According to HSE06 at r2SCAN's lattice, the Co_{i}–B_{Si} center in diamond cubic silicon (0 charge state, C_3v configuration) has a B–Si separation averaged over 4 neighbours of the defect's boron atom (64-site supercell, single-k-point sampling) of 2.144 Å.
At the r²SCAN level, B on C's site next to Cl on C's site in 4H-SiC (space group P63mc) (4H polytype, charge -2, C1 symmetry) shows a mean separation of the defect's boron atom from 4 neighbouring silicon atoms of 1.898 Å and a net spin magnetic moment of 0 μ_B.